a free-standing Hf0.5Zr0.5O2 slab (parent phase: monoclinic P21/c, orientation: (011), cation layers: 8) (alternating Hf/Zr layers, coverage of 1 NH3 per 38 Å² surface cell on each side) was studied in r²SCAN+rVV10 (remark: not checked against measurements), where its surface stress along the cell's 5.11 Å edge (positive if tensile) equals -2.56 N/m, its surface stress perpendicular to the cell's 5.11 Å edge (positive if tensile) equals 1.72 N/m and its magnitude of the shear surface stress along the cell's 5.11 Å edge equals 0.02 N/m.